- ZrBi2 in I4/mcm: PBEsol ω_log 10.7 meV, λ⟨ω²⟩ 33 meV²